rock-salt ZrC by PBEsol → lattice constant a 4.669 Å; vs observed: a = 4.68 Å (fcc)
Zn/Hf co-substituted wurtzite AlN with cation-site fractions of 16.7% Zn and 16.7% Hf, (0001) film at +2% biaxial strain, one quasi-random Al32Zn8Hf8N48 cell by r2SCAN (remark: not checked against measurements) → lattice constant a 3.283 Å, lattice constant c 4.969 Å
rutile-type TiO2 with 2 substitutional Sc on the Ti sublattice and 1 vacancy on the O sublattice per 8-formula-unit cell, lowest arrangement found, (001) film at +2% biaxial strain, space group Imm2, the ideal rutile cell's axes a ≤ b by LDA (remark: not checked against measurements) → lattice constant a 4.690 Å, lattice constant b 4.690 Å, lattice constant c 2.986 Å, volume per formula unit 32.79 Å³, largest deviation of a cell angle from 90° 3.3 degrees
Al/Nb-substituted CaTiO3 in the perovskite structure (1 Ti-site Al and 1 Ti-site Nb per 8 f.u.), lowest arrangement found, stress-free, space group P-1, pseudocubic axes a ≤ b ≤ c by PBEsol (remark: not checked against measurements) → lattice constant a 3.798 Å, lattice constant b 3.805 Å, lattice constant c 3.808 Å, volume per formula unit 55.01 Å³, mean bond angle at the anions that join octahedra 154.4 degrees, largest deviation of a cell angle from 90° 0.9 degrees
Be/Ge co-substituted wurtzite AlN with cation-site fractions of 12.5% Be and 12.5% Ge, stress-free, one quasi-random Al36Be6Ge6N48 cell by HSE06 (remark: not checked against measurements) → lattice constant a 3.077 Å, lattice constant c 4.937 Å
scandium-doped GaN, rocksalt phase, doping level 45.8% of cation sites, stress-free, one quasi-random Ga26Sc22N48 cell by PBEsol → lattice constant a 4.347 Å
polar Pca2₁ phase of ZrO2 with 3.12 cat.% Ga and F on 1.56% of anion sites, stress-free, one quasi-random Zr31GaO63F cell by HSE06 (remark: not checked against measurements) → lattice constant a 5.275 Å, lattice constant b 5.053 Å, lattice constant c 5.080 Å
Zn,O-codoped wurtzite Al0.75Sc0.25N with 2.08% of the cation sites occupied by Zn and 2.08% of the anion sites by O, stress-free, one quasi-random Al35Sc12ZnN47O cell by r2SCAN (remark: not checked against measurements) → lattice constant a 3.222 Å, lattice constant c 5.026 Å